formula; space group; functional; calculated band gap [eV]; experimental value
TiO2; Pnma, orthorhombic; B3LYP; 4.93; TiO2 (phase not stated): band gap 3.0 eV (298 K)